Calculated properties

According to r2SCAN, orthorhombic antipolar ZrO2 (space group No. 61, Pbca) containing yttrium on 6.25% of its cation sites and charge-balancing oxygen vacancies on 1.56% of its O sites (Zr30Y2O63 SQS supercell, one configuration, matched to the polar phase's (001) plane at -1% biaxial strain, own lowest-energy orientation) (remark: not checked against measurements) has a theoretical bandgap (counting any defect levels) of 3.9 eV.